Calculated properties

Q: What does DFT-LDA give for KLi3O2 (Pn-3m, No. 224) (remark: doubtful: the cell and its end members may not have kept one structure)?
A: The formation energy referenced to the Fm-3m phases of Li2O and K2O is 428.3 meV per atom.

Task: estimate the r2SCAN meta-GGA result for K5Li3O4 (P-43m, No. 215) (remark: doubtful: the cell and its end members may not have kept one structure).
Answer: formation energy referenced to the Fm-3m phases of Li2O and K2O 346.0 meV per atom